DFT results

formula; case; method; remark; thermodynamic threshold (T = 0 K) [eV]
dissociative electron attachment to gas-phase CoOBr yielding CoO⁻ + Br; -; CCSD(T)//ωB97X-D3(BJ); "not checked against measurements; a ground state's spin is unsure"; 1.88
gas-phase ion-pair formation e⁻ + C5F10O → (CF3)2CFCO⁻ (as loosely held pieces) + CF3⁺ + e⁻; parent molecule: perfluoro(3-methyl-2-butanone); B2GP-PLYP-D3(BJ)//ωB97X-D3(BJ); not checked against measurements; 9.87
dissociation of an isolated CHClI2 molecule into CHI2 and Cl⁻ upon capture of a free electron; -; ωB97M-V//ωB97X-D3(BJ); not checked against measurements; -0.44
the gas-phase dissociative ionization e⁻ + Bi(OMe)2 → Bi(OMe) + OCH3⁺ (rearranged) + 2 e⁻; -; B2GP-PLYP-D3(BJ)//ωB97X-D3(BJ); not checked against measurements; 9.41
gas-phase dissociative ionization e⁻ + CF3CH=CHF → CF3CCHF⁺ (rearranged) + H + 2 e⁻; parent molecule: (E)-1,3,3,3-tetrafluoropropene; PBE0-D3(BJ)//ωB97X-D3(BJ); -; 12.48
the gas-phase dissociative electron attachment e⁻ + ZnMe(OH) → Zn(OH)⁻ + CH3; -; r²SCAN-D4//ωB97X-D3(BJ); not checked against measurements; 1.56
gas-phase dissociative ionization e⁻ + Htfac → CH3C(O)CHCCF3⁺ (as loosely held pieces) + OH + 2 e⁻; parent molecule: trifluoroacetylacetone (enol); r²SCAN-D4//ωB97X-D3(BJ); -; 12.93
gas-phase dissociative electron attachment e⁻ + GaMe(nPr) → Ga(nPr) + CH3⁻; -; PBE0-D3(BJ)//ωB97X-D3(BJ); not checked against measurements; 1.58